Crystal; Case; Method; Remark; Result
bare tungsten(110); "reaction Hf(NMe2)4 → C8H23HfN4* + H* (by C-H scission; Hf(NMe2)4 = tetrakis(dimethylamido)hafnium) at a full inhibitor layer of trimethylamine (bound by NMe3 → C3H8N* + ½ H2; 3.4 per nm²), less one molecule per cell,, lateral cell area 1.48 nm², under 10 Pa of gas"; transition-state theory on optB88-vdW//r²SCAN+rVV10; "not checked against measurements; assumes that the H is carried off; with estimated vibrations"; "base-10 logarithm of the per-site net rate in s⁻¹ at 150 °C, assuming no competing reactions -8.0; base-10 logarithm of the per-site net rate in s⁻¹ at 250 °C, assuming no competing reactions -7.8; base-10 logarithm of the per-site net rate in s⁻¹ at 350 °C, assuming no competing reactions -7.6"
methylated amorphous SiO2 with 2.8 Si-CH3/nm² and 1.4 OH/nm² (model of SiOCH); "reaction nPrCOOH → C4H7O2* + H* (by O-H scission, opening one of the surface's Si-O bonds; nPrCOOH = butanoic acid), lateral cell area 1.45 nm², under 10 Pa of gas"; transition-state theory on rev-vdW-DF2//r²SCAN+rVV10; "this method missed its lab check on sticking probabilities; one patch of a glass that a learned potential made; the product can fall back, so it assumes a further step that takes 1 s; the slab may have a lower form; with estimated vibrations"; "base-10 logarithm of the per-site net rate in s⁻¹ at 150 °C, assuming no competing reactions -16.9; base-10 logarithm of the per-site net rate in s⁻¹ at 250 °C, assuming no competing reactions -16.5; base-10 logarithm of the per-site net rate in s⁻¹ at 350 °C, assuming no competing reactions -16.2; base-10 logarithm of the per-site net rate in s⁻¹ at 450 °C, assuming no competing reactions -16.0"
amorphous HfO2 with 6.7 OH per nm²; "reaction O-H* + HfCp(OMe)3 → O-Hf(OMe)3* + CpH (HfCp(OMe)3 = (cyclopentadienyl)trimethoxohafnium) at a full inhibitor layer of bis(dimethylamino)dimethylsilane (bound by SiMe2(NMe2)2 + H* → SiC4H12N* + C2H7N; 1.7 per nm²), 1.19 nm² cell, gas at 10 Pa"; transition-state theory on rev-vdW-DF2//r²SCAN+rVV10; "not checked against measurements; one patch of a glass that a learned potential made; with estimated vibrations"; "base-10 logarithm of the per-site net rate in s⁻¹ at 150 °C, assuming no competing reactions -14.5; base-10 logarithm of the per-site net rate in s⁻¹ at 250 °C, assuming no competing reactions -13.3; base-10 logarithm of the per-site net rate in s⁻¹ at 350 °C, assuming no competing reactions -12.4"
amorphous Si3N4 film surface with NH2 and NH site densities of 4.3 and 4.3 nm⁻², respectively; reaction Mo(CO)6 → MoC6O6(NH2)* (in which the surface's Si-N bond parts, with what it took from the surface in brackets), lateral cell area 1.16 nm², under 10 Pa of gas; transition-state theory on rev-vdW-DF2//r²SCAN+rVV10; "this method missed its lab check on sticking probabilities; its edge-sharing tetrahedra may be unusually reactive; one patch of a glass that a learned potential made; the product can fall back, so it assumes a further step that takes 1 s; the slab has a lower form; with estimated vibrations"; "base-10 logarithm of the per-site net rate in s⁻¹ at 150 °C, assuming no competing reactions -13.5; base-10 logarithm of the per-site net rate in s⁻¹ at 250 °C, assuming no competing reactions -11.0; base-10 logarithm of the per-site net rate in s⁻¹ at 350 °C, assuming no competing reactions -10.0; base-10 logarithm of the per-site net rate in s⁻¹ at 450 °C, assuming no competing reactions -10.3"
amorphous Al2O3 with 7.2 OH per nm²; "reaction HfCpCl3 → Hf(C5H5)Cl2* + Cl* (with one of the surface's OH pulled off it and onto the Hf in the product's settled form; HfCpCl3 = trichloro(cyclopentadienyl)hafnium), 1.11 nm² cell, gas at 10 Pa"; transition-state theory on r²SCAN+rVV10; "this method missed its lab check on sticking probabilities; includes a surface proton's move; one patch of a glass that a learned potential made; other bonds change too; the product can fall back, so it assumes a further step that takes 1 s; the saddle may be that of another motion; the slab has a lower form"; "base-10 logarithm of the per-site net rate in s⁻¹ at 150 °C, assuming no competing reactions -5.1; base-10 logarithm of the per-site net rate in s⁻¹ at 250 °C, assuming no competing reactions -4.1; base-10 logarithm of the per-site net rate in s⁻¹ at 350 °C, assuming no competing reactions -4.3; base-10 logarithm of the per-site net rate in s⁻¹ at 450 °C, assuming no competing reactions -5.8"
bare ruthenium(0001); "reaction [C4H7O]* + HfCp(NMe2)3 → NMe2* + [C4H7O]Hf(C5H5)(NMe2)2* (HfCp(NMe2)3 = (cyclopentadienyl)tris(dimethylamido)hafnium) at a full inhibitor layer of butanal (bound by butanal → C4H7O* + ½ H2; 3.8 per nm²), lateral cell area 1.57 nm², under 10 Pa of gas"; transition-state theory on rev-vdW-DF2//r²SCAN+rVV10; "not checked against measurements; a product has no bond to the surface, and might desorb; an unconfirmed saddle; with estimated vibrations"; "base-10 logarithm of the per-site net rate in s⁻¹ at 150 °C, assuming no competing reactions -32.4; base-10 logarithm of the per-site net rate in s⁻¹ at 250 °C, assuming no competing reactions -27.5; base-10 logarithm of the per-site net rate in s⁻¹ at 350 °C, assuming no competing reactions -24.2"